Simulation summary

Within r2SCAN, Ba4PI4Br (space group C2/m) is found to have a distance from iodine to the closest atom in its first coordination shell of 3.407 Å and a longest I bond length in the first coordination shell of 3.634 Å.
LiSn2I5 (space group C2) was studied in r2SCAN, where its distance from iodine to the closest atom in its first coordination shell equals 2.893 Å and its longest I bond length in the first coordination shell equals 3.454 Å.
Within PBEsol, CaTl2I4 (space group C2/m) is found to have a distance from iodine to the closest atom in its first coordination shell of 3.083 Å and a longest I bond length in the first coordination shell of 3.437 Å.
Tl2HfBr2I4 (space group C2/m) was studied in r2SCAN, where its distance from iodine to the closest atom in its first coordination shell equals 2.861 Å and its longest I bond length in the first coordination shell equals 2.861 Å.